Calculated properties

## ordered Sn$_{0.25}$Si$_{0.25}$Ge$_{0.5}$ (#115)
PBE results
heat of formation: 0.07 eV/atom

## TaMoSe$_{4}$ (#8), ε$_{biax}$ = +2% in the (100) plane
r2SCAN+rVV10 results
density of electronic states g(E) within roughly 0.2 eV on either side of the Fermi level: 0.479 states/eV per atom

## VS$_{2}$ (vanadium(IV) sulfide), free-standing 2D crystal
r2SCAN results
calculated band gap: 0.49 eV

## ordered PtGe$_{0.5}$Si$_{0.5}$ (#31), ε$_{biax}$ = +2% in the (010) plane
PBEsol results
lattice parameter a: 3.699 Å
b-axis length: 5.582 Å
lattice parameter c: 6.121 Å
ρ: 12.90 g/cm3
average nearest-neighbour interatomic distance: 2.450 Å
minimum first-shell distance around Pt: 2.415 Å

## Ba$_{2}$FeAlO$_{5}$ (#74)
PBE+U results
total magnetic moment per atom: 0.00 μB/atom

## Zr4AlN3 (P63/mmc)
PBEsol results
density of electronic states g(E) within roughly 0.4 eV on either side of the Fermi level: 0.256 states/eV per atom

## NbHfCSn (R3m), at 1 GPa
SevenNet-l3i5 (machine-learned potential) results
average volume per atom: 19.5 Å³/atom

## TiSiGe (#12)
PBEsol results
lattice parameter a: 13.74 Å
b-axis length: 3.582 Å
lattice parameter c: 7.239 Å
ρ: 5.542 g/cm3
average nearest-neighbour interatomic distance: 2.514 Å
cell angle beta (conventional cell): 90.01 deg